Calculated properties

We ran PBEsol on MnNbVO6 (P1) and found that its E_form is -2.26 eV/atom.
When ordered K0.8Li0.2I (R-3m) is calculated with PBEsol, the E_form is -1.55 eV/atom.
We ran MACE-MPA-0 (machine-learned potential) on Pd9InSb2 (P-3m1) and found that its E_form is -0.43 eV/atom.
When BaMgN12 (F222) is calculated with PBEsol, the E_form is -0.09 eV/atom.